DFT results

- (101)-oriented α-cristobalite SiO2 with a single-silanol surface concentration of 4.9 × 10¹⁴ cm⁻², N atom (in C6H16MoN3; bonded to C and Mo) of the adsorbed product of the step O-Mo(NtBu)2(NMe2)* → O-Mo(NtBu)(NMe2)(NH)* + Me2C=CH2 (earlier: Mo(NtBu)2(NMe2)2 binds at O-H and loses NMe2 as HNMe2), surface concentration Γ = 0.61 nm⁻²: r²SCAN ΔSCF on r²SCAN+rVV10 geometries (remark: not checked against measurements; the product may have lower forms) core-level N 1s binding-energy shift (relative to N bonded to C and Mo in gaseous Mo(NtBu)2(NMe2)2) 1.13 eV, initial-state part of the N 1s shift (relative to N bonded to C and Mo in gaseous Mo(NtBu)2(NMe2)2) 1.42 eV, final-state (screening) part of the N 1s shift (relative to N bonded to C and Mo in gaseous Mo(NtBu)2(NMe2)2) -0.29 eV
- adlayer of atomic Si on Si-terminated TiSi(210) (axes b < c < a), slab cell with a surface area of 0.97 nm²: rev-vdW-DF2 (remark: not checked against measurements) ΔEf per adsorbate at 1.0 nm^-2 vs. SiH4(g) and H2(g), mean 0.00 eV, ΔEf per adsorbate at 14.4 nm^-2 vs. SiH4(g) and H2(g), mean -0.29 eV, ΔEf per adsorbate at 15.4 nm^-2 vs. SiH4(g) and H2(g), mean -0.25 eV, ΔEf per adsorbate at 16.4 nm^-2 vs. SiH4(g) and H2(g), mean -0.19 eV
- gaseous SeBr4, name: selenium tetrabromide: r²SCAN-D4//ωB97X-D3(BJ) (remark: not checked against measurements) vertical ionisation energy (VIE) 9.41 eV, adiabatic ionisation energy to the rearranged cation 8.64 eV, EA (vertical) 2.52 eV, AEA 3.92 eV, negative-ion vertical detachment energy 4.36 eV
- InGaZnO4 quenched into the amorphous state at 270 K ps⁻¹, O atom (bonded to 1 In, 1 Ga and 1 Zn; 3.43 Å from the defect) at an O vacancy (charge +2; the missing O was bonded to 1 In, 1 Ga and 1 Zn; nearest metals In at 2.6 Å, Zn at 2.7 Å, Zn at 2.8 Å, Ga at 2.9 Å and In at 3.1 Å): LAK on r²SCAN geometries (remark: such values missed their lab check; a learned potential made the glass; includes a lasting rearrangement of the glass) ¹⁷O quadrupolar coupling constant C_Q 4.54 MHz
- H_i near the a-Hf0.5Zr0.5O2/a-SiO2 interface, depth of 1.3 Å in amorphous SiO2 from interface 1, 1 O neighbor(s) in charge state +1, 1 Si neighbor(s) in charge state -1: HISS (remark: one site in one model; the H stays a proton, with its electrons on the stack's own atoms; its depth differs with its charge; the same calculation in HSE06 missed its lab check) effective U for charge state 0 -2.93 eV
- the gas-phase dissociative electron attachment e⁻ + RuMeF → RuMe + F⁻: B2GP-PLYP-D3(BJ)//ωB97X-D3(BJ) (remark: not checked against measurements) minimum energy thermochemically required for the reaction at 0 K 1.17 eV
- adsorbed BHCl on Mo(321): RPBE//rev-vdW-DF2 (remark: the same calculation in rev-vdW-DF2 missed its lab check; some starts fell apart, so it may be short-lived) formation energy E_f with respect to gaseous BH3, HCl and H2 -2.34 eV
- amorphous Al2O3 with 7.2 OH per nm², surface O atom (bonded to H and Al, and to W of the adsorbate; 0.6 Å below the adsorbate-free surface's top heavy atom) beside reacted W(NtBu)2(NMe2)2 (turned into C12H31N4W (with H from the slab, on O)), coverage 0.45 per nm²: PBEsol ΔSCF on r²SCAN+rVV10 geometries (remark: its lab check passed, but had no case like this; one small patch, and a learned potential made the glass; the surface is metastable, as it has a lower form; other products may be lower) O 1s core-electron binding energy (CEBE) from the adsorbate-free substrate's vacuum level on a scale anchored to one measured line 537.13 eV, O 1s binding energy shift relative to the substrate peak 1.09 eV
- dizirconium silicide [No. 140], r2SCAN lattice parameters and atomic positions: DFT-PBEsol average Fermi velocity 4.62 ×10⁵ m/s
- gas-phase reaction ZrCl2(NMe2)2 → ZrCl(NMe2)2 + Cl: ωB97M(2)//PBE0-D3(BJ) (remark: not checked against measurements) BDE at 298 K 506.7 kJ mol⁻¹
- 4H-SiC [P63mc], F on C's site next to interstitial O, 4H polytype, charge +1, Cs symmetry, local vibrational mode: the only one, an asymmetric Si-O-Si stretch: DFT (r2SCAN) proportion of the vibrational mode's kinetic energy localised on the oxygen of the defect 0.72, squared amplitude of the normalised mass-weighted eigenvector on a Si atom 1.64 Å from the defect O, larger of 2 such values 0.09, fraction of the mode's kinetic energy on a Si atom 1.64 Å from the defect's O atom (smaller fraction of 2 such atoms) 0.08, angle of the mode eigenvector to the crystallographic c axis at the defect's oxygen atom 90 °
- amorphous Si3N4 film surface with NH2 and NH site densities of 4.3 and 4.3 nm⁻², respectively, tricarbonyl(trimethylenemethane)ruthenium adsorbed on a full inhibitor layer of CF3COOH (bound by CF3COOH + NH2* → C2O2F3* + NH3; 3.4 per nm²), in-plane cell area 1.16 nm²: transition-state theory on optB88-vdW//r²SCAN+rVV10 (remark: not checked against measurements; one patch of a glass that a learned potential made; the slab has a lower form; with estimated vibrations) Arrhenius activation energy Ea,des for desorption of the intact molecule, T = 250 °C 0.63 eV, log10 of the first-order rate constant for molecular desorption in s⁻¹ at 150 °C 10.1, log10 of the first-order rate constant for molecular desorption in s⁻¹ at 250 °C 11.5, log10 of the first-order rate constant for molecular desorption in s⁻¹ at 350 °C 12.5
- indium monoantimonide, Al_i: r²SCAN+rVV10 with HSE06 band edges + a hydrogenic model with r²SCAN's band mass (remark: an unsure finite-size correction; a lower state may be missing; spin-orbit coupling matters here, and is left out; this method missed its lab check) ε(1+/0) − Ev 0.36 eV, Ec − ε(1+/0) 0.00 eV
- W(110) (clean surface), reaction [S]* + AlCl3 → Cl* + [S]AlCl2* at a full inhibitor layer of butanethiol (bound by BuSH → C4H9* + S* + ½ H2; 2.7 per nm²), in-plane cell area 1.48 nm²: rev-vdW-DF2//r²SCAN+rVV10 (remark: not checked against measurements) reaction energy to the adsorbed products, relative to the separated reactants -0.70 eV, ΔE_rxn (separated reactants → separated products) 3.85 eV
- tin-doped tetragonal-phase Hf0.5Zr0.5O2 (P42/nmc), doping level 6.25% of cation sites, lattice-matched to the polar phase's (111) plane under 0% biaxial strain, own minimum-energy orientation, cation disorder from a single Hf15Zr15Sn2O64 SQS: r²SCAN+rVV10 average volume per cation 33.47 Å3, in-plane film stress, averaged over the two in-plane directions (tensile > 0) 0.0 GPa
- (-111) facet of monoclinic ZrO2 hydroxylated to 4.5 bridging OH sites per nm², band of the O-H stretch of weakly hydrogen-bonded OH bonded to two Zr (one mode per cell) at the reacting site after the step O-H* + HfCl4 → O-HfCl3* + HCl, 1.3 nm² per periodic cell: DFT-PBEsol (remark: not checked against measurements; the product may have lower forms; rough, from few k-points) infrared band strength per cell, summed over the two in-plane axes 550 km/mol